Computed values

r2SCAN run on Ba2C2I [C2/c] finished: E_f = -0.9 eV atom⁻¹
rev-vdW-DF2 run on HfS6SnTa [No. 8] finished: E_f = -1.1 eV atom⁻¹
MACE-MPA-0 (machine-learned potential) run on PdAu2 [C2/m] finished: E_f = -0.1 eV atom⁻¹
r2SCAN run on Na2TlBr3 [Immm] finished: E_f = -1.6 eV atom⁻¹